Calculated properties

r2SCAN predicts that interstitial B at the Σ9 (221)[1-10] symmetric tilt grain boundary in fluorite CoSi2 (solute coverage 0.79 atoms/nm²) (remark: the solute's site lies off the boundary plane) has a Bader charge qB of the B impurity of -1.96 e and a solute-induced expansion normal to the boundary (relative to the clean boundary) of 0.03 angstrom.